Computed values

The (001) face of chervetite (Pb₂V₂O₇) was studied in r2SCAN+U, where its adsorption energy E_ads of H₂O on a surface metal or metalloid cation equals -0.52 eV.
Within r²SCAN, tetragonal PbMgCdO₄(001) surface (space group P4₁22) (on: cation) is found to have an adsorption energy E_ads of H₂O on a surface metal or metalloid cation of -1.21 eV, an adsorption energy E_ads of NH₃ on a surface metal or metalloid cation of -1.18 eV and a relative energy of adsorption ΔEad(H₂O) − ΔEad(NH₃) at a surface metal or metalloid ion of -0.03 eV.
Within r²SCAN, orthorhombic Ba₃Ti₂O₇(010) surface (space group Fmm2) (remark: with the H2O split) is found to have an adsorption energy E_ads of H₂O on a surface metal or metalloid cation of -1.22 eV and a relative energy of adsorption ΔEad(CO) − ΔEad(H₂O) at a surface metal or metalloid ion of 1.14 eV.
Within r²SCAN, the (100) surface of Nb9VO25 (space group I-4) is found to have an adsorption energy E_ads of H₂O on a surface metal or metalloid cation of -0.93 eV, an adsorption energy E_ads of NH₃ on a surface metal or metalloid cation of -1.19 eV and a relative energy of adsorption ΔEad(H₂O) − ΔEad(NH₃) at a surface metal or metalloid ion of 0.26 eV.
Within r2SCAN+U, the (111) surface of In3VO6 (space group Ia-3) (on: cation) (remark: with the H2O split) is found to have an adsorption energy E_ads of H₂O on a surface metal or metalloid cation of -1.93 eV and a relative energy of adsorption ΔEad(CO) − ΔEad(H₂O) at a surface metal or metalloid ion of 1.40 eV.
The (110) surface of FeTi2O5 (space group Cmcm) was studied in r2SCAN+U (remark: with the H2O split), where its adsorption energy E_ads of H₂O on a surface metal or metalloid cation equals -1.04 eV and its relative energy of adsorption ΔEad(H₂O) − ΔEad(NH₃) at a surface metal or metalloid ion equals 0.04 eV.
Within r2SCAN+U, the (31-1) surface of Mn5O8 (space group C2/m) is found to have an adsorption energy E_ads of H₂O on a surface metal or metalloid cation of -0.95 eV, an adsorption energy E_ads of CO on a surface metal or metalloid cation of -0.54 eV and a relative energy of adsorption ΔEad(CO) − ΔEad(H₂O) at a surface metal or metalloid ion of 0.41 eV.
Within r2SCAN+U, the (021) surface of Mg3MnO4 (space group Cmmm) (on: cation) is found to have an adsorption energy E_ads of H₂O on a surface metal or metalloid cation of -0.66 eV, an adsorption energy E_ads of NH₃ on a surface metal or metalloid cation of -0.63 eV and a relative energy of adsorption ΔEad(H₂O) − ΔEad(NH₃) at a surface metal or metalloid ion of -0.03 eV.
Within r²SCAN, the (100) surface of Na3OsO4(OH)2 (space group P21/m) is found to have an adsorption energy E_ads of H₂O on a surface metal or metalloid cation of -0.74 eV, an adsorption energy E_ads of CO on a surface metal or metalloid cation of -0.21 eV and a relative energy of adsorption ΔEad(CO) − ΔEad(H₂O) at a surface metal or metalloid ion of 0.53 eV.
Within r2SCAN+U, the (100) surface of spinel CoCr2O4 (space group Fd-3m) is found to have an adsorption energy E_ads of H₂O on a surface metal or metalloid cation of -1.67 eV and an adsorption energy E_ads of CO on a surface metal or metalloid cation of -0.87 eV.
monoclinic CeHfO₄(021) surface (space group C2/c) (on: cation) was studied in r²SCAN (remark: with the H2O split), where its adsorption energy E_ads of H₂O on a surface metal or metalloid cation equals -1.62 eV and its relative energy of adsorption ΔEad(H₂O) − ΔEad(NH₃) at a surface metal or metalloid ion equals -0.43 eV.
Within r2SCAN+U, rhombohedral Mo₂O₃(0001) surface (space group R3̄c) is found to have an adsorption energy E_ads of H₂O on a surface metal or metalloid cation of -0.89 eV, an adsorption energy E_ads of NH₃ on a surface metal or metalloid cation of -0.98 eV and a relative energy of adsorption ΔEad(H₂O) − ΔEad(NH₃) at a surface metal or metalloid ion of 0.09 eV.
monoclinic Ge₂VO₆(110) surface (space group C2/c) was studied in r2SCAN+U, where its adsorption energy E_ads of H₂O on a surface metal or metalloid cation equals -0.98 eV, its adsorption energy E_ads of NH₃ on a surface metal or metalloid cation equals -0.92 eV and its relative energy of adsorption ΔEad(H₂O) − ΔEad(NH₃) at a surface metal or metalloid ion equals -0.06 eV.
Within r²SCAN, the (0001) surface of Y4Ti3O12 (space group R-3) is found to have an adsorption energy E_ads of H₂O on a surface metal or metalloid cation of -0.96 eV, an adsorption energy E_ads of CO on a surface metal or metalloid cation of -0.39 eV and a relative energy of adsorption ΔEad(CO) − ΔEad(H₂O) at a surface metal or metalloid ion of 0.57 eV.
Within r²SCAN, tetragonal Ba₃Hf₂O₇(001) surface (space group I4/mmm) (remark: with the H2O split) is found to have an adsorption energy E_ads of H₂O on a surface metal or metalloid cation of -1.36 eV and a relative energy of adsorption ΔEad(H₂O) − ΔEad(NH₃) at a surface metal or metalloid ion of -0.76 eV.
Within r²SCAN, the (100) surface of Li3CrV2O6 (space group C2/m) (remark: with the H2O split) is found to have an adsorption energy E_ads of H₂O on a surface metal or metalloid cation of -0.74 eV and a relative energy of adsorption ΔEad(CO) − ΔEad(H₂O) at a surface metal or metalloid ion of -0.10 eV.
tetragonal Cu₂CdO₄(101) surface (space group I4₁/a) (on: cation) was studied in r²SCAN (remark: with the H2O split), where its adsorption energy E_ads of H₂O on a surface metal or metalloid cation equals -1.68 eV and its relative energy of adsorption ΔEad(H₂O) − ΔEad(NH₃) at a surface metal or metalloid ion equals -0.33 eV.
trigonal ZnGeTeO₆(0001) surface (space group P312) was studied in r²SCAN, where its adsorption energy E_ads of H₂O on a surface metal or metalloid cation equals -1.11 eV, its adsorption energy E_ads of CO on a surface metal or metalloid cation equals -0.67 eV and its relative energy of adsorption ΔEad(CO) − ΔEad(H₂O) at a surface metal or metalloid ion equals 0.45 eV.
Within r²SCAN, fresnoite-type Ba₂VSi₂O₈(100) surface is found to have an adsorption energy E_ads of H₂O on a surface metal or metalloid cation of -1.08 eV, an adsorption energy E_ads of NH₃ on a surface metal or metalloid cation of -0.78 eV and a relative energy of adsorption ΔEad(H₂O) − ΔEad(NH₃) at a surface metal or metalloid ion of -0.29 eV.
rhombohedral Mg₂MnWO₆(112̄0) surface (space group R3) was studied in r²SCAN (remark: with the H2O split), where its adsorption energy E_ads of H₂O on a surface metal or metalloid cation equals -2.34 eV and its relative energy of adsorption ΔEad(CO) − ΔEad(H₂O) at a surface metal or metalloid ion equals 1.88 eV.